Simulation summary

r2SCAN+rVV10 predicts that BiI2Cl (space group #12) has a ρ_calc of 5.25 g/cm³, a decomposition energy (negative if stable) of 33 meV per atom and a cohesive energy (E_coh) of 2.41 eV/atom.
r²SCAN predicts that YNiGa4 (space group #63) has a ρ_calc of 7.02 g/cm³, a decomposition energy (negative if stable) of 8 meV per atom, a cohesive energy (E_coh) of 3.92 eV/atom and an electronic DOS g(E_F) of 0.30 per eV per atom.